DFT results

crystal	symmetry	theory	result
La₂Pd₂Au	Cmmm, #65	r2SCAN	minimum Pd–Pd interatomic distance 2.76 Å; Pd–Au nearest-neighbor distance 2.83 Å; La–Pd nearest-neighbor distance 2.98 Å
Mg2B	P-3m1	r2SCAN	minimum B–B interatomic distance 1.81 Å; Mg–B nearest-neighbor distance 2.44 Å; minimum Mg–Mg interatomic distance 3.14 Å
Na2ScInBr6	R3	r²SCAN+rVV10	Sc–Br nearest-neighbor distance 2.64 Å; Na–Br nearest-neighbor distance 2.89 Å; In–Br nearest-neighbor distance 3.10 Å
HfTi₂C₃	P3̄m1, #164	r2SCAN	Ti–C nearest-neighbor distance 2.19 Å; Hf–C nearest-neighbor distance 2.27 Å
Co₂Ni₉Pd	P4/mmm, #123	r2SCAN	Co–Ni nearest-neighbor distance 2.43 Å; minimum Ni–Ni interatomic distance 2.44 Å; Ni–Pd nearest-neighbor distance 2.52 Å
YScFe₄	F4̄3m, #216	r2SCAN	minimum Fe–Fe interatomic distance 2.55 Å; Sc–Fe nearest-neighbor distance 2.99 Å; Y–Fe nearest-neighbor distance 2.99 Å
Rh3CuZn4	I4/mmm	r2SCAN	Rh–Zn nearest-neighbor distance 2.56 Å; Cu–Zn nearest-neighbor distance 2.57 Å
Ca₃Ni₂Sn₃	C2/m, #12	r2SCAN	Ni–Sn nearest-neighbor distance 2.52 Å; Ca–Ni nearest-neighbor distance 2.69 Å; Ca–Sn nearest-neighbor distance 3.24 Å